Simulation summary

Al4Sb3As [P-43m], interstitial Mn, an ordered alloy | DFT-HSE06 | nearest-neighbour distance d$_{NN}$ of Mn (neighbour: Al), charge +2: 2.84 Å | nearest-neighbour distance d$_{NN}$ of Mn (neighbour: Al), charge +1: 2.71 Å | nearest-neighbour distance d$_{NN}$ of Mn (neighbour: Al), charge 0: 2.76 Å